DFT results

At the B2GP-PLYP-D3(BJ)//ωB97X-D3(BJ) level, the gas-phase dissociation SbF2Br → SbFBr + F (remark: not checked against measurements) shows a bond dissociation energy at 0 K of 4.71 eV. At the LAK on r2SCAN geometries level, a Zn atom (bonded to 4 O; 3.78 Å from the defect) at interstitial H (charge +1; as a hydroxyl; nearest metals In at 2.6 Å, In at 2.6 Å, Zn at 2.7 Å, Zn at 2.8 Å and Zn at 3.0 Å) in amorphous In-Zn-O with In:Zn = 2:1 (remark: such values missed their lab check; a learned potential made the glass; includes a lasting rearrangement of the glass; the sign means little, as η is near 1) shows a C_Q(⁶⁷Zn) of -15.2 MHz. According to scalar-relativistic LDA, the isolated neutral Mg–S diatomic system (most stable electronic state found, E = 0 for the dissociated atoms) (remark: not checked against measurements) has an interaction energy at a separation of 0.9 Å of 70.85 eV, an interaction energy at a separation of 1 Å of 47.64 eV, an interaction energy at a separation of 1.1 Å of 32.63 eV, an interaction energy at a separation of 1.2 Å of 22.17 eV, an interaction energy at a separation of 1.3 Å of 14.46 eV and an interaction energy at a separation of 1.4 Å of 8.712 eV. At the r2SCAN ΔSCF on HSE06 geometries level, a Zn atom (bonded to 3 O at 1.98 to 2.12 Å and 1 C at 2.00 Å; bonded to the added C; 3.6 Å into the amorphous InGaZn4O7 from the interface) at C on O's site with added H (charge -1; 1.6 Å into the amorphous InGaZn4O7 from the interface) in a stack of amorphous Al2O3 on amorphous InGaZn4O7 (remark: atoms' shifts narrowly missed their lab check; one small model of the interface; a lower structure may be missing) shows an E_B − ⟨E_B⟩ for Zn 2p (average taken inside the amorphous InGaZn₄O₇ without the defect) of -0.73 eV.